According to r²SCAN+rVV10, a Ga atom (bonded to 3 C, and to N of the surface) of intact adsorbed GaEt3 on Si(100)-(2×1) with every dimer capped by one NH2 and one H, the NH2 groups aligned on one side of the row (adsorbed at an areal density of 0.85/nm²) has a shortest Ga–C bond length of 1.99 Å, a distance from Ga to its farthest bonded C neighbor of 2.00 Å, a bond length between adsorbate Ga and surface N of 2.17 Å and a vertical offset Δz from the highest non-H atom of the pre-adsorption surface of 1.8 Å.